Within DFT-r2SCAN, K4Li4SeSTe2 (space group I4mm) is found to have a volume of 26.5 Å³ per atom.
Cu2HfP2 (space group P-3m1) (at 8 GPa) was studied in r²SCAN-L, where its volume equals 14.5 Å³ per atom.
Within Stillinger-Weber (force field), Zn6S2TeSe3 (space group P1, #1) (-0.75% uniaxial strain along [001]) is found to have a volume of 22.8 Å³ per atom.
Within DFT-r2SCAN, Ti3As4 (space group I-43d, #220) is found to have a volume of 16.9 Å³ per atom.
Within SevenNet-0 (machine-learned potential), Ga2InB2As5 (space group R3m, #160) (at 1.5 GPa) is found to have a volume of 19.8 Å³ per atom.
Within DFT-PBEsol, FeSi-type AlPt (+1.2% uniaxial strain along [111]) is found to have a volume of 14.5 Å³ per atom.
Within MACE-MPA-0 (machine-learned potential), GaIn3Sc3N7 (space group R3m, #160) is found to have a volume of 11.9 Å³ per atom.
stannite Cu2CdSiTe4 (space group I-42m) (+3% biaxial strain in the (110) plane) was studied in DFT-r2SCAN, where its volume equals 29.1 Å³ per atom.